Calculated properties

* Bi2O2Se(103) [I4/mmm] on Sb2Te3(0001) [R-3m]: r²SCAN+rVV10 ideal work of separation (W_sep) 0.377 J m-2, shortest nearest-neighbor distance across the interface 3.20 angstrom, interface dipole barrier 0.158 eV
* SrF2(110) [Fm-3m] on CuInS2(101) [I-42d], coincidence cell 2: r²SCAN+rVV10 ideal work of separation (W_sep) 0.470 J m-2, shortest nearest-neighbor distance across the interface 2.08 angstrom, interface dipole barrier -1.20 eV
* Pnma PtGe(101) on P63/mmc SrCuAs(11-20): r²SCAN+rVV10 with HSE06 band edges (remark: this method failed a lab check: a barrier's change between two metals on one substrate) φBn 0.545 eV, φBp -0.0207 eV
* Nb2O5(100) [C2/c] on a NaCl(110) [Fm-3m] substrate: r²SCAN+rVV10 with HSE06 band edges valence band step from NaCl to Nb2O5 -0.569 eV, conduction band step from NaCl to Nb2O5 -3.15 eV
* HfS3(001) [P21/m] on Ge(111) [Fd-3m]: r²SCAN+rVV10 ideal work of separation (W_sep) 0.808 J m-2, shortest nearest-neighbor distance across the interface 2.30 angstrom, interface dipole barrier 0.853 eV
* P63mc CdSe(10-10) on I4/mmm RbAgO(110): r²SCAN+rVV10 ideal work of separation (W_sep) 0.348 J m-2, shortest nearest-neighbor distance across the interface 2.18 angstrom, interface dipole barrier 1.26 eV
* NaInS2(10-14) [R-3m] on WSe2(0001) [P63/mmc]: r²SCAN+rVV10 ideal work of separation (W_sep) 0.308 J m-2, shortest nearest-neighbor distance across the interface 3.48 angstrom, interface dipole barrier 0.0283 eV
* SrCuAs(10-10) [P63/mmc] on an InAs(100) [F-43m] substrate: r²SCAN+rVV10 with HSE06 band edges valence band step from InAs to SrCuAs 0.531 eV, conduction band step from InAs to SrCuAs 0.765 eV
* W2C(101) [Pbcn] on Ge2Sb2Te5(0001) [P-3m1]: r²SCAN+rVV10 (remark: this method failed a lab check: work of separation) ideal work of separation (W_sep) 2.33 J m-2
* I41/amd Sn(101) on Ia-3 Dy2O3(110): r²SCAN+rVV10 (remark: this method failed a lab check: work of separation) ideal work of separation (W_sep) 0.911 J m-2
* a-BO1.09N0.27 on GaN: r²SCAN with hybrid band edges (remark: a learned potential made the glass) hole barrier height 0.941 eV
* Fm-3m Ag(100) on Pm-3m Sc3InN(100): r²SCAN+rVV10 ideal work of separation (W_sep) 2.02 J m-2, shortest nearest-neighbor distance across the interface 2.60 angstrom, work function of Ag minus that of Sc3InN 0.896 eV
* ZrPtGe(101) [Pnma] on Ti6Ge5(010) [Ibam]: r²SCAN+rVV10 ideal work of separation (W_sep) 3.14 J m-2, shortest nearest-neighbor distance across the interface 2.42 angstrom, work function of ZrPtGe minus that of Ti6Ge5 0.546 eV
* P-3m1 ZrTe2(0001) on Ia-3 Lu2O3(110): r²SCAN+rVV10 shortest nearest-neighbor distance across the interface 3.13 angstrom, interface dipole barrier 0.377 eV
* LiO(10-10) [P63/mmc] on a ZrO2(101) [P42/nmc] substrate: r²SCAN+rVV10 with HSE06 band edges valence band step from ZrO2 to LiO 1.70 eV, conduction band step from ZrO2 to LiO 0.371 eV
* YPtSb(100) [F-43m] on a ThOTe(001) [P4/nmm] substrate: r²SCAN+rVV10 with HSE06 band edges valence band step from ThOTe to YPtSb 1.29 eV, conduction band step from ThOTe to YPtSb 1.39 eV
* AlAs/GaSb0.25As0.75 heterostructure on GaAs(001): HSE06 with spin–orbit coupling conduction band step from AlAs to GaSb0.25As0.75 -0.0489 eV, valence band step from GaSb0.25As0.75 to AlAs -0.981 eV, calculated band gap Eg of AlAs 1.97 eV, calculated band gap Eg of GaSb0.25As0.75 0.941 eV
* C2/c GdNbO4(010) on P42/mnm TiO2(100): r²SCAN+rVV10 ideal work of separation (W_sep) 0.683 J m-2, shortest nearest-neighbor distance across the interface 1.92 angstrom, interface dipole barrier -0.530 eV
* Mg(0001) [P63/mmc] on RbTmO2(10-14) [R-3m]: r²SCAN+rVV10 (remark: this method failed a lab check: work of separation) ideal work of separation (W_sep) 0.586 J m-2
* P63/mcm Zr5Al3C(10-10) on Pm-3m SrTiO3(100): r²SCAN+rVV10 with HSE06 band edges (remark: this method failed a lab check: a barrier's change between two metals on one substrate) φBn 0.148 eV, φBp 3.19 eV
* BaS(100) [Fm-3m] on CuGaS2(110) [I-42d]: r²SCAN+rVV10 ideal work of separation (W_sep) 0.528 J m-2, shortest nearest-neighbor distance across the interface 2.28 angstrom, interface dipole barrier -2.17 eV
* CsICl2(12-32) [R-3m] on a CuInSe2(110) [I-42d] substrate: r²SCAN+rVV10 with HSE06 band edges valence band step from CuInSe2 to CsICl2 -2.31 eV, conduction band step from CuInSe2 to CsICl2 0.157 eV
* RuAl(110) [Pm-3m] on Bi2O2Te(103) [I4/mmm]: r²SCAN+rVV10 shortest nearest-neighbor distance across the interface 1.80 angstrom, interface dipole barrier 0.577 eV
* Cs2TeBr6(100) [Fm-3m] on a SrO2(001) [I4/mmm] substrate: r²SCAN+rVV10 with HSE06 band edges valence band step from SrO2 to Cs2TeBr6 0.434 eV, conduction band step from SrO2 to Cs2TeBr6 -1.83 eV